DFT results

| Crystal | System | Functional | Remark | (-1/-2) charge transition level above the VBM of In0.5Ga0.5As [eV] |
|---|---|---|---|---|
| an As dangling bond (backed by one Al, one Ga and one In) with added OH near the interface of Al2O3 on As-terminated In0.5Ga0.5As(001) | 0.8 Å into the In0.5Ga0.5As from interface 2, the lower As-terminated (001) face of In0.5Ga0.5As against Al2O3 | hybrid DFT (HSE06) | one site in one model; a lower structure may be missing; the passivant doesn't stay bonded at the defect; the defect moves or rebonds away from this site; this method missed its lab check | 0.41 |